DFT results

According to r2SCAN+rVV10//rev-vdW-DF2, the Mo(321) slab with adsorbed Al(acac)(CH3)2 (acac: acetylacetonate) (remark: the same calculation in rev-vdW-DF2 missed its lab check; some starts fell apart, so it may be short-lived) has an adsorption energy ΔE_ads (exothermic negative) of -4.12 eV and a formation energy relative to Al(s), CH4(g), H2O(g) and H2(g) of 1.25 eV.
According to RPBE-D3//r2SCAN+rVV10, Pt(MeCp)Me3 adsorbed on amorphous Al2O3 with 7.2 F per nm² (coverage 0.90 per nm², intact) (remark: not checked against measurements; one small patch, and a learned potential made the glass; the surface is metastable, as it has a lower form) has an adsorbate binding energy E_b (more negative = stronger binding) of -1.08 eV.
At the rev-vdW-DF2//r2SCAN+rVV10 level, SiMe4 adsorbed on α-cristobalite SiO2(101) with 4.9 single silanols per nm² (molecular adsorption, coverage 0.61 nm⁻²) (remark: the same calculation in r2SCAN+rVV10 missed its lab check) shows an adsorbate binding energy E_b (more negative = stronger binding) of -0.37 eV.
At the r2SCAN+rVV10 in VASP level, H2O adsorbed on Si(100)-(2×1), with one H on each dimer atom (coverage 0.85 per nm², intact) (remark: not checked against measurements) shows an adsorbate binding energy E_b (more negative = stronger binding) of -0.26 eV.
At the HSE06-D3//r2SCAN+rVV10 level, BCl3 adsorbed on hydroxylated monoclinic HfO2(001), with 7.6 bridging OH per nm² (coverage 0.95 per nm², intact) (remark: not checked against measurements) shows an adsorbate binding energy E_b (more negative = stronger binding) of -2.18 eV.
According to r2SCAN+rVV10, atomic F adsorbed on clean Ru(0001) (coverage of 0.99 × 10¹⁴ cm⁻²) (remark: this method missed its lab check) has an adsorbate binding energy E_b (more negative = stronger binding) of -4.20 eV and an adsorption energy using one-half the total energy of free F2 as the zero of -3.34 eV.
At the rev-vdW-DF2//r2SCAN+rVV10 level, TaCl5 on a β-Si3N4(0001) substrate with OH and NH areal densities of 6.0 and 6.0 nm⁻², respectively (molecular adsorption, coverage 0.67 nm⁻²) (remark: not checked against measurements; the surface is metastable, as it has a lower form; a bond of the surface opens) shows an adsorbate binding energy E_b (more negative = stronger binding) of -1.21 eV.
According to rev-vdW-DF2, Ir(acac)3 adsorbed on bare Ir(111) (molecular adsorption, coverage 0.63 nm⁻²) (remark: the same calculation in r2SCAN+rVV10 missed its lab check) has an adsorbate binding energy E_b (more negative = stronger binding) of -1.84 eV.
According to r2SCAN+rVV10, MoF6 on free-standing monolayer MoS2 with 1/16 of the top-layer S atoms removed (molecular adsorption, coverage 0.72 nm⁻²) (remark: not checked against measurements; the gap nearly closes, so it's sensitive to the cell and method) has an adsorbate binding energy E_b (more negative = stronger binding) of -0.38 eV.
At the HSE06-D3//r2SCAN+rVV10 level, AlEt3 adsorbed on Si0.5Ge0.5(100)-(2×1), with one H on each dimer atom (molecular adsorption, coverage 0.82 nm⁻²) (remark: not checked against measurements; one random arrangement of the alloy; counts from the monomer, though the vapour can be largely dimers; at best metastable, as a reacted form is lower in r2SCAN+rVV10) shows an adsorbate binding energy E_b (more negative = stronger binding) of -0.89 eV.